subsurface interstitial F under the Al/Ru-terminated RuAl(110) surface, the most weakly bound atom of an adsorbed layer of 5.3 F atoms/nm² (4 per cell), with the others left on the surface, most stable site 2.15 to 4.3 Å deep; BEEF-vdW on rescaled rev-vdW-DF2 geometries (remark: the same calculation in rev-vdW-DF2 missed its lab check on pure metals; metastable, as a structure with a displaced host atom lies over 1 eV lower); energy referenced to fluorine adsorbed on the surface 3.93 eV
interstitially dissolved fluorine just under the stepped (211) face of iridium, the most weakly bound atom of an adsorbed layer of 9.6 F atoms/nm² (7 per cell), with the others left on the surface, most stable site up to 2.15 Å deep; r²SCAN+rVV10 on rescaled rev-vdW-DF2 geometries (remark: the same calculation in rev-vdW-DF2 missed its lab check on pure metals; metastable, as a structure with a displaced host atom lies over 1 eV lower); energy referenced to fluorine adsorbed on the surface 5.25 eV
interstitial fluorine just below the Si/Ti-terminated (210) surface of TiSi, axes b < c < a, the most weakly bound atom of an adsorbed layer of 10.3 F atoms/nm² (10 per cell), with the others left on the surface, most stable site up to 2.15 Å deep; RPBE on rescaled rev-vdW-DF2 geometries (remark: the same calculation in rev-vdW-DF2 missed its lab check on pure metals; metastable, as a structure with a displaced host atom lies over 1 eV lower; reference state: metastable, as a structure with a displaced host atom lies lower); energy referenced to fluorine adsorbed on the surface 2.45 eV
interstitial F in the subsurface of Si-terminated TaSi2(10-12), the most weakly bound atom of an adsorbed layer of 9.8 F atoms/nm² (10 per cell), with the others left on the surface, most stable site up to 2.15 Å deep; BEEF-vdW on rescaled rev-vdW-DF2 geometries (remark: the same calculation in rev-vdW-DF2 missed its lab check on pure metals; the layer reconstructs the surface, and other reconstructions may be lower; metastable, as a structure with a displaced host atom lies over 1 eV lower; reference state: metastable, as a structure with a displaced host atom lies lower); energy referenced to fluorine adsorbed on the surface 3.14 eV
F in a subsurface interstitial site below the mixed Si–Ti terminated (131) face of C54-phase TiSi2, axes a < b < c, the most weakly bound atom of an adsorbed layer of 9.5 F atoms/nm² (7 per cell), with the others left on the surface, most stable site 2.15 to 4.3 Å deep; BEEF-vdW on rescaled rev-vdW-DF2 geometries (remark: the same calculation in rev-vdW-DF2 missed its lab check on pure metals; metastable, as a structure with a displaced host atom lies lower; reference state: metastable, as a structure with a displaced host atom lies lower); energy referenced to fluorine adsorbed on the surface 3.50 eV
subsurface interstitial F under the ferromagnetic Co(0001) surface, the most weakly bound atom of an adsorbed layer of 10.5 F atoms/nm² (5 per cell), with the others left on the surface, most stable site 2.15 to 4.3 Å deep; RPBE on rescaled rev-vdW-DF2 geometries (remark: the same calculation in rev-vdW-DF2 missed its lab check on pure metals; metastable, as a structure with a displaced host atom lies lower; reference state: metastable, as a structure with another adatom moved lies lower); energy referenced to fluorine adsorbed on the surface 3.95 eV
interstitial F in the subsurface of Al-terminated NiAl(100), the most weakly bound atom of an adsorbed layer of 10.6 F atoms/nm² (7 per cell), with the others left on the surface, most stable site up to 2.15 Å deep; r²SCAN+rVV10 on rescaled rev-vdW-DF2 geometries (remark: the same calculation in rev-vdW-DF2 missed its lab check on pure metals; reference state: metastable, as a structure with a displaced host atom lies lower); energy referenced to fluorine adsorbed on the surface 2.07 eV